Simulation summary

* gaseous TiCl2(NH2)2⁻, doublet, anion of: diamidodichlorotitanium: ωB97X-D3(BJ) Ti–Cl interatomic distance (central atom to ligand) 2.354 Å, Ti–N interatomic distance (central atom to ligand) 1.943 Å, Cl–Ti–Cl angle 110 degrees, smallest ∠(Cl–Ti–N) 109 degrees, maximum bond angle θ(Cl-Ti-N) 111 degrees, N–Ti–N angle 106 degrees
* hydroxylated α-cristobalite SiO2(101) (single silanols, 4.9 OH/nm²), surface O atom (bonded to H and Si, and to Zr of the adsorbate; 0.1 Å above the adsorbate-free surface's top heavy atom) beside the adsorbed product of the step O-H* + Zr(NMe2)4 → O-Zr(NMe2)3* + HNMe2, areal coverage of 0.61 per square nanometer: r2SCAN ΔSCF on r2SCAN+rVV10 geometries (remark: its lab check passed, but had no case like this; the product may have lower forms) O 1s XPS binding energy referred to the vacuum level of the surface before adsorption and calibrated to a single measured peak 538.95 eV, XPS chemical shift of O 1s from the substrate component 0.98 eV, O 1s BE shift from the substrate line (initial-state part only) 0.83 eV, final-state component of the O 1s CLS (referenced to the substrate line) 0.15 eV
* amorphous InGaZnO4, O atom (bonded to 2 In and 1 Ga; 3.15 Å from the defect) at an O vacancy (charge 0; the missing O was bonded to 2 In and 1 Ga; nearest metals In at 1.4 Å, Ga at 1.7 Å, In at 2.2 Å, Ga at 3.7 Å and Ga at 3.7 Å): DFT (r2SCAN) (remark: such values missed their lab check; a learned potential made the glass) C_Q(¹⁷O) 2.49 MHz, EFG asymmetry parameter η 0.14
* transition state in the aqueous cleavage of the In-N bond of [In(OH)3-NH2]⁻ (a cluster model of InN in an alkali) by acid hydrolysis with H3O⁺, 3 further explicit waters, etchant at 1 mol/L, hydrolysis; at this point: In-N breaks: ωB97M-V/SMD//B3LYP-D4 Wiberg bond order (WBO) of the indium–nitrogen bond to the leaving group 0.10, net atomic charge of the indium centre from intrinsic atomic orbitals 1.61 e, leaving-nitrogen IAO charge -0.84 e